DFT results

Calculations on a surface Hf atom (bonded to 3 O and 4 F, and to F of the adsorbate; 2.1 Å below the adsorbate-free surface's top heavy atom) beside intact adsorbed HF on fluorinated m-HfO2(-111) slab with 18.3 F atoms per nm² of surface (adsorbed at an areal density of 0.76/nm²) with r²SCAN+rVV10 (remark: the surface is metastable, as it has a lower form; a bond of the surface opens) yield a minimum bond distance r_min(Hf–O) of 1.97 Å, a d_max(Hf–O) of 2.28 Å, a minimum bond distance r_min(Hf–F) of 2.02 Å, a d_max(Hf–F) of 2.39 Å and a surface–adsorbate Hf–F bond length of 2.25 Å.